Compound & Space group & Theory & γ$_{surf}$ [J m⁻²] \\
\hline
O$_{4}$SiZr(310) & I4$_{1}$/amd, #141 & DFT-r2SCAN & 1.30 \\